First-principles data

| Crystal | Symmetry | Case | Functional | Remark | Result |
|---|---|---|---|---|---|
| vacancy of S beside a vacancy of S across the layer in free-standing monolayer GeS (puckered) | - | - | HSE | depends on the cell's size; not checked against measurements | binding energy (positive if they attract) (between neutral defects) 0.38 eV |
| Ru_Mo–V_S complex in free-standing monolayer 2H-MoS2 | - | - | HSE | not checked against measurements | binding energy (positive if they attract) (between neutral defects) 1.70 eV |
| calcium monosilicide | Cmcm, no. 63 | calcium–silicon divacancy | RPBE | not checked against measurements; uses lower magnetic states in which it wasn't relaxed | binding energy (positive if they attract) (Si vacancy and Ca vacancy) 0.58 eV |
| PdSi | Pnma | Pd on Si's site paired with one Si vacancy | GGA-PBEsol | not checked against measurements | binding energy (positive if they attract) (Si vacancy and Pd on Si's site) -0.18 eV |
| scandium monosilicide | Cmcm, no. 63 | scandium–silicon divacancy | r²SCAN | not checked against measurements; uses lower magnetic states in which it wasn't relaxed | binding energy (positive if they attract) (Si vacancy and Sc vacancy) 0.83 eV |
| substitutional C on the S sublattice next to an adjacent V_S in the same S sublayer of unsupported monolayer 2H-WS2 | - | - | rev-vdW-DF2 | not checked against measurements | binding energy (positive if they attract) (between neutral defects) -0.04 eV |
| Nb_Mo–V_Te complex in free-standing monolayer 2H-MoTe2 | - | - | r2SCAN+rVV10 | not checked against measurements | binding energy (positive if they attract) (between neutral defects) 0.16 eV |
| Mo3Al | Pm-3n, no. 223 | Al–vacancy pair on the Mo sublattice | r²SCAN | not checked against measurements | binding energy (positive if they attract) (Mo vacancy and Al on Mo's site) 0.68 eV |
| adjacent V_W + H_ads pair (substitutional vanadium plus adatom) in freestanding 1L-WSe2 (2H) | - | - | r2SCAN+rVV10 | the same atoms are lower as another defect; not checked against measurements | binding energy (positive if they attract) (between neutral defects) 1.38 eV |
| TaSi2 | P6222 | Ta on Si's site paired with one Si vacancy | RPBE | not checked against measurements | binding energy (positive if they attract) (Si vacancy and Ta on Si's site) 1.29 eV |
| vacancy of Pt beside a vacancy of Se in free-standing monolayer 1T-PtSe2 | - | - | r2SCAN+rVV10 | depends on the cell's size; not checked against measurements | binding energy (positive if they attract) (between neutral defects) 1.01 eV |
| Al2Ca | Fd-3m, no. 227 | Ca–vacancy pair on the Al sublattice | r²SCAN | not checked against measurements | binding energy (positive if they attract) (Al vacancy and Ca on Al's site) 0.31 eV |
| Al2La | Fd-3m, no. 227 | aluminum–lanthanum divacancy | r²SCAN | not checked against measurements | binding energy (positive if they attract) (Al vacancy and La vacancy) 0.25 eV |
| Pt2Al3 | P-3m1 | Pt-Al divacancy | RPBE | not checked against measurements | binding energy (positive if they attract) (Al vacancy and Pt vacancy) 0.40 eV |
| RhSi | P213 | Si on Rh's site paired with one Rh vacancy | RPBE | not checked against measurements | binding energy (positive if they attract) (Rh vacancy and Si on Rh's site) -0.05 eV |
| Hf_Mo–V_Se complex in free-standing monolayer 2H-MoSe2 | - | - | HSE | not checked against measurements | binding energy (positive if they attract) (between neutral defects) 0.30 eV |